Simulation summary

PET-OMAD-S (machine-learned potential) gives hexagonal Ti3Sn3N8 (P-6) a wavenumber of the lowest-lying optical phonon at the Brillouin zone centre (negative if imaginary) of -331.3 cm^-1. MACE-MPA-0 (machine-learned potential) gives Ag2Ga2TeSe3 (Fmm2) a wavenumber of the lowest-lying optical phonon at the Brillouin zone centre (negative if imaginary) of 38.60 cm^-1. MACE-MPA-0 (machine-learned potential) gives orthorhombic Pb2ZrSnO6 (Pmm2) a wavenumber of the lowest-lying optical phonon at the Brillouin zone centre (negative if imaginary) of -65.34 cm^-1. PET-OMAD-S (machine-learned potential) predicts that orthorhombic Hf4CN2 (Cmme) has a wavenumber of the lowest-lying optical phonon at the Brillouin zone centre (negative if imaginary) of 65.10 cm^-1. r2SCAN+D3(BJ) predicts that tetragonal ordered Ba0.5Sr0.5TiO3 (P4mm) (under uniaxial strain of +2.4% in the [100] direction, other dimensions fixed) has a wavenumber of the lowest-lying optical phonon at the Brillouin zone centre (negative if imaginary) of -218.1 cm^-1. MACE-MPA-0 (machine-learned potential) predicts that tetragonal ZnSn3O4 (P4/mmm) has a wavenumber of the lowest-lying optical phonon at the Brillouin zone centre (negative if imaginary) of -242.1 cm^-1. DFT (LDA) gives a 2D form of BiSbSe3 (under an in-plane biaxial strain of +2%) a wavenumber of the lowest-lying optical phonon at the Brillouin zone centre (negative if imaginary) of 48.38 cm^-1. SevenNet-0 (machine-learned potential) gives tetragonal Sr2HfNbO6 (P4/mmm) a wavenumber of the lowest-lying optical phonon at the Brillouin zone centre (negative if imaginary) of 43.48 cm^-1.